Computed values

| crystal | system | theory | remark | result |
|---|---|---|---|---|
| β-Si3N4(0001) with 6.0 OH and 6.0 NH per nm² | reaction O-[C3H9Si]* + HfCl4 → O-HfCl3* + [C3H9Si]Cl at a full inhibitor layer of (dimethylamino)trimethylsilane (bound by SiMe3(NMe2) + H* → SiC3H9* + C2H7N; 2.0 per nm²), less one molecule per cell,, 1.50 nm² cell | r²SCAN+rVV10 | not checked against measurements; the slab has a lower form | transition-state energy (relative to the separated reactants) 1.55 eV; activation barrier (from the adsorbed state) 3.37 eV; reaction energy (from the separated reactants to the adsorbed products) -0.23 eV; reaction energy (from the separated reactants to the separated products) 0.40 eV |
| hydrogenated amorphous silicon carbon nitride (SiCN:H) with 39 at.% H (model composition Si₃₆N₂₂C₂₈H₅₄) | reaction Si-N + CH3OH → Si-OCH3 + H-N of one molecule with one Si-N bond, minimum over the sampled bonds of this type | r²SCAN on r²SCAN+rVV10 geometries | barely checked against measurements; the glass is a bond-switching model; probably about 0.2 eV too low, to judge by coupled cluster on molecules; the attacked bond doesn't fully break | transition-state energy (relative to the free gas and the empty glass) 0.68 eV |
| clean Si(001)-(2×1) with rebonded SB steps | reaction Ge2H6(g) → Ge2H5* + H* (dissociative adsorption) at two neighbouring rebonded atoms at a step's foot (bare Si and bare Si), A = 4.73 nm² per surface cell | rev-vdW-DF2//r²SCAN+rVV10 | r2SCAN+rVV10 missed its lab check on barriers; the steps were kept buckled, though a level form with spins is lower in some methods | transition-state energy (relative to the separated reactants) -0.61 eV |
| amorphous SiOₓ with x = 1.75 (modelled as Si40O70) | reaction Si-O + HF → Si-F + H-O of one molecule with one Si-O bond, mean over 3 typical bonds | rev-vdW-DF2 on r²SCAN+rVV10 geometries | barely checked against measurements; the glass is a bond-switching model; probably about 0.2 eV too low, to judge by coupled cluster on molecules; at some sites the attacked bond doesn't fully break; at some sites a higher saddle may lie on the way | transition-state energy (relative to the free gas and the empty glass) 1.03 eV; activation barrier (from the molecule's lowest state beside the bond) 1.38 eV |
| a-Ta₂O₅ (4.7 OH/nm²) | reaction [C6H5N]H* + Ru(EtCp)2 → [C6H5N]Ru(EtCp)* + EtCpH (Ru(EtCp)2 = bis(ethylcyclopentadienyl)ruthenium) at a full inhibitor layer of aniline (bound by aniline + OH* → C6H6N* + H2O; 3.9 per nm²), A = 1.27 nm² per cell | optB88-vdW//r²SCAN+rVV10 | not checked against measurements; a higher saddle may lie on the way; a spectator ligand has slipped on or left its metal; an unconfirmed saddle; one patch of a glass that a learned potential made; the slab has a lower form | transition-state energy (relative to the separated reactants) 2.78 eV; activation barrier (from the adsorbed state) 3.76 eV |
| clean Mo(110) | reaction [CH3S]* + Mo(CO)6 → [CH3S]Mo(CO)5* + CO at a full inhibitor layer of methanethiol (bound by MeSH → CH3S* + ½ H2; 7.8 per nm²), A = 1.54 nm² per cell | rev-vdW-DF2//r²SCAN+rVV10 | not checked against measurements; from a constrained structure, not a true saddle | transition-state energy (relative to the separated reactants) 1.83 eV; activation barrier (from the adsorbed state) 2.20 eV |
| P2O5-SiO2 glass with an atomic ratio Si:P of 8:1 (model composition Si₃₂P₄O₇₄) | reaction Si-O + NH3 → Si-NH2 + H-O of one molecule with one Si-O bond, at one 1.63 Å bond picked for a low transition state and for a low product, with the attacked Si bonded to 4 O, and the leaving O to 1 P and 1 Si at an angle of 155° to the bond | PBE0-D3(BJ) on r²SCAN+rVV10 geometries | barely checked against measurements; the glass is a bond-switching model; probably about 0.2 eV too low, to judge by coupled cluster on molecules; a higher saddle may lie on the way | transition-state energy (relative to the free gas and the empty glass) 0.35 eV; activation barrier (from the molecule's lowest state beside the bond) 1.07 eV |
| clean Ru(0001) | reaction Hf(NMe2)4 → C8H23HfN4* + H* (by C-H scission; Hf(NMe2)4 = tetrakis(dimethylamido)hafnium) at a full inhibitor layer of HCOOH (bound by HCOOH → CHO2* + ½ H2; 7.6 per nm²), A = 1.57 nm² per cell | r²SCAN+rVV10 | not checked against measurements; the inhibitors move aside, over an unknown barrier | transition-state energy (relative to the separated reactants) 0.11 eV; activation barrier (from the adsorbed state) 1.10 eV; shift of the transition-state energy by the inhibitor (inhibited less uninhibited surface, each at its best site) 3.69 eV; reaction energy (from the separated reactants to the adsorbed products) -0.64 eV |
| a-SiO₂ (4.1 OH/nm²) | reaction O-H* + MoO2Cl2 → O-MoO2Cl* + HCl at a full inhibitor layer of (3-aminopropyl)triethoxysilane (bound by APTES + H* → SiC7H18NO2* + C2H6O; 1.4 per nm²), A = 1.45 nm² per cell | optB88-vdW//r²SCAN+rVV10 | not checked against measurements; an unconfirmed saddle; one patch of a glass that a learned potential made; the slab has a lower form | transition-state energy (relative to the separated reactants) 0.15 eV; activation barrier (from the adsorbed state) 1.17 eV |
| clean Cu(111) | reaction HfCl4 → HfCl3* + Cl* at a full inhibitor layer of benzotriazole (bound by benzotriazole → C6H4N3* + ½ H2; 4.7 per nm²), A = 1.48 nm² per cell | optB88-vdW//r²SCAN+rVV10 | not checked against measurements; from a constrained structure, not a true saddle | transition-state energy (relative to the separated reactants) 2.18 eV; activation barrier (from the adsorbed state) 2.62 eV; shift of the transition-state energy by the inhibitor (inhibited less uninhibited surface, each at its best site) 2.88 eV |
| a-Al₂O₃ (7.2 OH/nm²) | reaction [C2H3O2]* + HfCl4 → Cl* + [C2H3O2]HfCl3* at a full inhibitor layer of acetic acid (bound by AcOH + OH* → C2H3O2* + H2O; 5.4 per nm²), A = 1.11 nm² per cell | r²SCAN+rVV10 | not checked against measurements; one patch of a glass that a learned potential made; the reference layer relaxed to a lower form; the slab has a lower form | transition-state energy (relative to the separated reactants) 0.20 eV; activation barrier (from the adsorbed state) 2.08 eV; reaction energy (from the separated reactants to the adsorbed products) 0.19 eV |
| Cu₂O(100) slab with 5.6 bridge-bonded OH per nm² (native Cu oxide model) | reaction [C4H9S]* + HfCl4 → Cl* + [C4H9S]HfCl3 at a full inhibitor layer of butanethiol (bound by BuSH + OH* → C4H9S* + H2O; 5.6 per nm²), A = 1.43 nm² per cell | r²SCAN+rVV10 | not checked against measurements; from a constrained structure, not a true saddle | transition-state energy (relative to the separated reactants) 3.16 eV; activation barrier (from the adsorbed state) 3.50 eV |